Calculated properties

We ran RPBE on a single Ru adatom at a close-packed step of Ni(100) (remark: the adatom is metastable, as it's lower once it enters or rearranges the surface) and found that its energy at the lower step edge relative to the terrace is -0.368 eV.

When the etch step *AlBr2 + *Br → AlBr3(g) (the Al is an adatom, and takes Br from the terrace) on RuAl(110) with a terrace Br coverage of 1.0 nm⁻² (surface area of 1.00 nm² per cell) is calculated with RPBE//r2SCAN+rVV10 (remark: not checked against measurements; its electronic state is in doubt; r2SCAN+rVV10's magnetism here may be an artefact; the initial surface has a lower form), the reaction energy including product desorption is 1.64 eV and the E(adsorbed product, lowest form found) − E(reactant state) is 0.15 eV.

We ran HSE06 on r2SCAN geometries on an O atom (bonded to 1 In and 2 Ga at 1.80 to 2.34 Å) in a-InGaO (In:Ga = 1:5) (quenched, defect-free, sample ID 3) (remark: such values missed their lab check; a learned potential made the glass) and found that its ¹⁷O quadrupole coupling constant (C_Q) is 6.41 MHz.

When H_i close to the Si(001)–SiO$_2$ boundary (0.5 Å into the Si from interface 1, bonded to 1 O at charge +1, bonded to 1 Si at charge -1) is calculated with TASK (remark: one site in one model; its depth differs with its charge; the same calculation in HSE06 missed its lab check), the Hubbard U of the defect level, U_eff, with q = 0 as the middle charge state is 0.37 eV.

When dicobalt hexacarbonyl tert-butylacetylene adsorbed on bare GaN(10-10) (coverage 0.55 per nm², reacted: 1 of its Co on 1 Ga, 2 of its C on 1 N, 3 of its O on 1 Ga, rearranged, and in the adsorbate 1 C-C and 1 Co-C bonds formed) is calculated with RPBE-D3//r2SCAN+rVV10 (remark: not checked against measurements; other products may be lower), the reactive adsorption energy E$_{ads}$ vs. gas-phase adsorbate (more negative = stronger binding) is -3.47 eV.

We ran r2SCAN+rVV10//rev-vdW-DF2 on HCl adsorbed on Rh(211) precovered with 5.6 Cl per nm² (1.07 nm² cell) (remark: the same calculation in rev-vdW-DF2 missed its lab check on clean surfaces; the slab's lower magnetic state isn't used) and found that its E$_{ads}$ (negative if bound) is -0.67 eV.

We ran HSE06 ΔSCF on r2SCAN geometries on an O atom (neighbours Ga at 1.82 Å (which has 4 O), Zn at 1.91 Å (4 O), Ga at 1.92 Å (5 O)) in a-GaZnO (Ga:Zn = 5:1) (quenched, defect-free, sample ID 4) (remark: not checked against measurements; a learned potential made the glass) and found that its O 1s core-level shift (CLS) from the mean O binding energy in the pristine film is -0.44 eV.

We ran r²SCAN on an O atom (bonded to 4 In at 2.10 to 2.35 Å) in glassy In$_2$O$_3$ (quenched, defect-free, sample ID 7) (remark: such values missed their lab check; a learned potential made the glass) and found that its ¹⁷O quadrupole coupling constant (C_Q) is 2.14 MHz and its asymmetry η$_Q$ of the quadrupole coupling tensor is 0.74.

We ran DD-r2SCAN on $\mathrm{Sb_{Y}}$ in C-type O$_3$Y$_2$ (6-fold O-coordinated Y site, mean distance 2.28 Å, total magnetic moment 1 μB for q = -3 and 0 μB for q = -4) (remark: it has rearranged away from the named sites; one charge is never the lowest (negative U); the same atoms are lower as another defect; the host also self-traps holes; such values missed their lab check) and found that its vertical emission energy for radiative capture of a hole by the defect in charge state -4 is 4.77 eV.

When a bilayer of GaSe-type GaInSe2 (Se-Ga-In-Se from the bottom) on ZrSe2 sliding from AbC AbbA to AbC BccB stacking (stacking sequence read from the bottom up, capital letters denote anions, lattice-matched by strain) is calculated with HSE06-D3(BJ) on r2SCAN+rVV10 geometries (remark: not checked against measurements), the change in the potential step ΔV = V(vacuum above) − V(vacuum below) is -20.0 mV and the switchable 2D polarization (half the absolute change in out-of-plane dipole moment per unit area) is 0.088 pC/m.

We ran PBEsol on rescaled r2SCAN geometries on He at a vacancy trap site in Al (Fm$\bar{3}$m, no. 225) (12-fold Al-coordinated He, vacancy E$_f$ included, He chemical potential set by He gas) (remark: not checked against measurements) and found that its solution energy E$_{sol}$ excluding zero-point energy is 1.71 eV and its impurity solution energy after r2SCAN zero-point correction is 1.78 eV.

We ran HSE06 on B on Al's site next to interstitial N in wurtzite AlN (P63mc) (charge +1, spin 1, about Cs symmetry, nucleus: N with 1 N at 1.27 Å, 1 B at 1.62 Å and 1 Al at 2.02 Å, part of the defect and with the most spin) (remark: the ground state is unsure; the sign means little, as η is near 1) and found that its e²Qq/h (¹⁴N) is 0.88 MHz and its asymmetry of the EFG tensor is 0.98.

When gaseous LaCl2(NEt2) (name: dichloro(diethylamido)lanthanum) is calculated with binary-encounter-Bethe (BEB) theory on G0W0 levels//ωB97X-D3(BJ) (remark: not checked against measurements), the Maxwellian-averaged ionization rate coefficient at an electron temperature of 2 eV is 8.5e-16 m³/s, the Maxwellian-averaged ionization rate coefficient at an electron temperature of 3 eV is 6.6e-15 m³/s, the Maxwellian-averaged ionization rate coefficient at an electron temperature of 5 eV is 4.1e-14 m³/s and the Maxwellian-averaged ionization rate coefficient at an electron temperature of 10 eV is 2e-13 m³/s.

We ran HSE06 on the $\mathrm{Sr_{Hf}}$-$\mathrm{Ta_{Hf}}$ complex in o-HfO$_2$ (Pca2$_1$, no. 29) (global-minimum configuration found for each charge state) (remark: not checked against measurements) and found that its charge-state -2 relaxation volume, Fermi level pinned to the valence band edge is 13.4 Å^3 and its relaxation volume at charge -2, Fermi level at the bottom of the conduction band is 10.6 Å^3.

We ran r²SCAN on Mg on Ga's site next to interstitial Li in zinc-blende GaAs (F-43m) (charge 0, C2v symmetry, local vibrational mode: the 4th highest of 6) and found that its proportion of the vibrational mode's kinetic energy localised on the magnesium of the defect is 0.73, its proportion of the vibrational mode's kinetic energy carried by an As neighbour 2.51 Å away from the Mg of the defect (greater share of 2 such neighbours) is 0.11, its fractional contribution to the mode's kinetic energy from the smaller contributor of 2 arsenic atoms 2.51 Å from the defect's magnesium is 0.10, its proportion of the vibrational mode's kinetic energy localised on the lithium of the defect is 0.04 and its angle of the mode eigenvector to a ⟨110⟩ axis at the defect's magnesium atom is 1 degrees.

When a C atom (in C9H17N2O3Zr; bonded to 3 H and N; one of 3 alike) of the adsorbed product of the step O-Zr(C5H5)(NMe2)2* + O3 → O-Zr(C5H5)(NMe2)(NMeCH2-OOOH)* (earlier: ZrCp(NMe2)3 binds at O-H and loses NMe2 as HNMe2) on OH-terminated m-ZrO$_2$($\bar{1}$11) (4.5 bridging OH nm⁻²) (adsorbed at an areal density of 0.75/nm²) is calculated with HSE06 ΔSCF on r2SCAN+rVV10 geometries (remark: its lab check passed, but had no case like this; the product may have lower forms), the BE(C 1s) relative to E$_{vac}$ of the surface prior to adsorption (single-line experimental calibration) is 289.98 eV.

When an O atom (bonded to 4 Zn; 3.32 Å from the defect) at interstitial H (charge -1; as H on metal; nearest metals Zn at 1.6 Å, Zn at 1.7 Å, Zn at 2.7 Å, Zn at 2.9 Å and Zn at 3.0 Å) in a-GaZnO (Ga:Zn = 1:5) is calculated with HSE06 on r2SCAN geometries (remark: such values missed their lab check; a learned potential made the glass; usually not the lowest form at this charge; includes a lasting rearrangement of the glass; the sign means little, as η is near 1), the ¹⁷O quadrupole coupling constant (C_Q) is 2.68 MHz.

We ran HSE06 on r2SCAN geometries on an O atom (bonded to 4 In; 2.70 Å from the defect) (the higher in coupling of 2 such) at an O vacancy holding one H (charge -1; as H on metal; the missing O was bonded to 4 In; nearest metals In at 1.8 Å, In at 1.9 Å, In at 2.1 Å, In at 2.8 Å and Ga at 3.7 Å) in amorphous phase of In-Ga-Zn-O with 5:1:3 cation stoichiometry (remark: such values missed their lab check; a learned potential made the glass; it may ionize in a larger cell; metals trap two of the electrons, and in HSE06 such forms are almost never as stable as charge +1) and found that its ¹⁷O quadrupole coupling constant (C_Q) is -2.54 MHz.

When Sn_Ga-H complex near the a-Al$_2$O$_3$/a-InGaZnO$_4$ interface (at a depth of 2.5 Å in amorphous InGaZnO$_4$ from interface 2) is calculated with HSE06 (remark: one site in one model; shallow levels aren't counted), the q for E$_{VBM}$ ≤ E$_F$ ≤ E$_{CBM}$ in a-InGaZnO$_4$ is 2 e.

We ran PBEsol ΔSCF on HSE06 geometries on a Zn atom (bonded to 4 O at 1.92 to 2.21 Å; 2.6 Å from the defect's centre; 6.2 Å into the amorphous InGaZnO4 from the interface) at an O vacancy with added F (charge +1; 6.4 Å into the amorphous InGaZnO4 from the interface) in a stack of amorphous SiO$_2$ on an amorphous InGaZnO$_4$ substrate (remark: atoms' shifts narrowly missed their lab check; one small model of the interface) and found that its ΔBE(Zn 2p) vs. the interior mean of defect-free amorphous InGaZnO$_4$ is 0.14 eV, its Zn 2p initial-state shift with respect to the average binding energy in the interior of the amorphous InGaZnO$_4$ without the defect is 0.26 eV and its final-state contribution to the Zn 2p core-level shift relative to the mean line inside defect-free amorphous InGaZnO$_4$ is -0.12 eV.

We ran PBEsol on the band of the Si-N stretch of NH2 bonded to Si (2 modes per cell) at the reacting site before the step N-H* + SiMe3Cl → N-SiMe2Cl* + CH4 on β-Si$_3$N$_4$(0001) with 6.0 NH$_2$/nm² and 6.0 NH/nm² (in-plane cell area of 1.5 nm²) (remark: such values missed their lab check in r2SCAN+rVV10) and found that its intensity-weighted average harmonic wavenumber is 826 1/cm.

When an H on metal at an O vacancy holding one H (charge +1) in a-InGaO (In:Ga = 3:1) is calculated with HSE06 on r2SCAN geometries (remark: such values missed their lab check, which had only other elements; a learned potential made the glass; some sites aren't minima in HSE06; some sites include a lasting rearrangement of the glass), the absolute ²H quadrupole coupling constant C_Q, averaged over 24 sites is 0.048 MHz, the smallest ²H NMR quadrupolar coupling magnitude C_Q in a set of 24 sites is 0.024 MHz, the ²H nuclear quadrupole coupling constant C_Q (absolute value, maximum over 24 sites) is 0.083 MHz, the 1σ spread in the magnitude of C_Q(²H) across 24 sites is 0.018 MHz, the ²H NQCC magnitude abs(C_Q), averaged over the 9 sites where it is bonded to 2 In is 0.042 MHz and the ²H NQCC magnitude abs(C_Q), averaged over the 5 sites where it is bonded to 3 In is 0.030 MHz.

We ran HSE06+D3(BJ)//r2SCAN+rVV10 on a 4-atom Mg cluster on a single sheet of h-BN (most stable configuration found, no reaction with the surface) (remark: the same calculation in r2SCAN+rVV10 missed its lab check; a larger cell may hold a lower, longer shape) and found that its E$_b$/n relative to isolated adatoms (positive = attractive) is 0.24 eV, its cohesive energy per atom of the adsorbed cluster, including its bonding to the surface, vs. free atoms (positive = bound) is 0.51 eV and its energy to split into supported clusters of 2 and 2 atoms is 0.62 eV.

When an N vacancy with 2 F atoms added near the interface between Si$_3$N$_4$ and the polar faces of GaN (at a depth of 1.4 Å in GaN, measured from interface 1 between its Ga face (0001) and Si$_3$N$_4$) is calculated with HSE06 (remark: one site in one model; the defect moves or rebonds away from this site; this method missed its lab check), the isotropic HFCC (69Ga) of the atom with the largest spin population, charge state 0 is 1604.8 MHz.

When Pca2₁ Hf$_{0.5}$Zr$_{0.5}$O$_2$:C (3.12% anion-site substitution, 3.12% of O sites vacant for charge compensation) (unstressed, one Hf$_{16}$Zr$_{16}$C$_2$O$_{60}$ special quasi-random structure, single-domain, long axis labelled 1, positive 3 along the polarization relative to the fluorite parent phase) is calculated with PBEsol (remark: not checked against measurements), the elastic stiffness coefficient c11 (Voigt notation) is 359 GPa, the elastic stiffness coefficient c22 (Voigt notation) is 392 GPa, the elastic stiffness coefficient c33 (Voigt notation) is 391 GPa, the elastic stiffness coefficient c23 (Voigt notation) is 136 GPa, the elastic stiffness coefficient c13 (Voigt notation) is 118 GPa and the elastic stiffness coefficient c12 (Voigt notation) is 144 GPa.

When the $\mathrm{C_{S}}$-$\mathrm{F_{S}}$ complex in molybdenite (MoS$_2$) (P6$_3$/mmc, no. 194) (2H phase, experimental lattice parameters, -1 charge state, Cs symmetry) is calculated with HSE06, the mean separation of the defect's carbon atom from 3 neighbouring molybdenum atoms is 1.965 angstrom and the mean separation of the defect's fluorine atom from 2 neighbouring molybdenum atoms is 2.200 angstrom.

When the $\mathrm{Hf_{La}}$-$\mathrm{O_{i}}$ complex in hexagonal La$_2$O$_3$ (P$\bar{3}$m1, no. 164) (global-minimum configuration found for each charge state) is calculated with r²SCAN (remark: the supercell may bias an open shell's anisotropy; not checked against measurements), the change in formation energy per unit tensile biaxial strain in the (001) plane for charge state +2 with the Fermi level at the valence band maximum is 81 meV/%, the strain derivative of the defect formation energy for uniaxial stress along [100] (tensile strain positive), charge state +2, E$_F$ at the VBM, minimum over defect orientations is -14 meV/% and the max ∂E$_{form}$/∂ε for [100] uniaxial stress, tension positive, maximum taken over orientations, charge state q = +2, ε$_F$ = VBM is 68 meV/%.

We ran B3LYP-D4/C-PCM with no outer waters on [Ge(C$_7$H$_5$O$_3$)(OH)$_3$(H$_2$O)] dissolved in water (trigonal bipyramidal, singlet, ligand bound by 1 carboxyl O, protonated at phenolic O; ligand, in any protonation state: salicylate) and found that its d(Ge–O_carboxyl) is 1.898 angstrom, its shortest Ge–O(hydroxo) bond distance is 1.775 angstrom, its maximum Ge–O bond length to a hydroxide ligand is 1.781 angstrom and its Ge–O$_w$ bond distance is 2.170 angstrom.

We ran LDA on perovskite BaTiO$_3$ with 1 Zn and 2 Ta both substituting for Ti per 8 formula units (lowest-energy configuration found, relaxed at zero stress, space group Cm, pseudocubic axes a ≤ b ≤ c, single domain, clamped, 0 K) (remark: the same calculation in r2SCAN+rVV10 missed its lab check; the cell is polar, so this may be a frozen ferroelectric's response) and found that its average static permittivity ⟨ε$_s$⟩ is 73.7, its static dielectric constant along a is 77.8, its static permittivity ε$_b$ is 77.8 and its static ε$_r$ along c is 65.5.

When an ordered monolayer of the phosphonic acid C18H39O3P (R-PO(OH)2 → RPO3H* + H*, R = octadecyl, H* on a surface anion) on bare rutile GeO$_2$(110) is calculated with rev-vdW-DF2 (remark: not checked against measurements; sensitive to the slab's thickness; a small difference, which magnifies errors; at one density or more, protons moved, so the layer isn't quite the equation's product), the incremental reaction energy per added molecule (2.80 → 3.74 nm⁻², negative if exothermic) is -3.0 eV.

When an O vacancy near the interfaces of HfO$_2$ over SiO$_2$ on Si(001) (0.9 Å deep in a-HfO$_2$, measured from interface 3, the 2nd SiO$_2$/HfO$_2$ interface, coordinated by 2 Hf and 1 Si) is calculated with r²SCAN (remark: one site in one model; includes a wider rearrangement of the stack; its rebonding leaves an atom further out short of a bond; not converged with the cell's size; a lower structure may be missing; the same calculation in HSE06 missed its lab check), the thermodynamic transition level ε(+2/0) relative to the Si valence band maximum is 0.53 eV.

We ran transition-state theory with Eckart tunneling on r2SCAN-D4//ωB97X-D3(BJ) on the gas-phase protolysis TaH2F3 + H2 → TaH3F2 + HF (remark: the same calculation in ωB97M-V missed its lab check on rates) and found that its log10 of the bimolecular rate constant in cm³/(molecule·s) at 100 °C (high-pressure limit) is -32.7, its log10 of the bimolecular rate constant in cm³/(molecule·s) at 200 °C (high-pressure limit) is -27.7, its log10 of the bimolecular rate constant in cm³/(molecule·s) at 300 °C (high-pressure limit) is -24.8 and its log10 of the bimolecular rate constant in cm³/(molecule·s) at 400 °C (high-pressure limit) is -22.9.